r2SCAN+rVV10 run on silver gold ruthenium selenide (AgAuRu2Se5) [P21/c] finished: D_calc = 8.70 g/cm³, energy relative to the most stable decomposition products = 53 meV atom⁻¹, cohesion energy = 4.11 eV per atom, electronic density of states at the Fermi level N(EF) = 0.18 per eV per atom
r²SCAN run on Hf3ZrCrFeAl6 [P3m1] finished: V/N = 17 A^3/atom